Simulation summary

1. monoclinic HfO2, Nb_Hf, net charge +1 e: r2SCAN distance of the niobium atom from its nominal lattice position 0.04 Å
2. diamond cubic Si [Fd-3m, No. 227], Nb_Si, q = +1, Nb displaced from the lattice site after relaxation: r2SCAN distance of the niobium atom from its nominal lattice position 0.87 Å
3. alpha-GaN, Nb_Ga, net charge +2 e: r2SCAN distance of the niobium atom from its nominal lattice position 0.04 Å